First-principles data

TlF (space group Pnma); optB86b-vdW; calculated density: 8.57 g/cm^3; vs expt.: TlF (orthorhombic, Pbcm): density = 8.36 g/cm³
cubic Ir₈Mg₅Tm₃ (space group Pm3̄m, No. 221); DFT (r2SCAN); calculated density: 13.76 g/cm^3; decomposition energy (negative if stable): 78 meV/atom; density of states at the Fermi level: 0.43 per eV per atom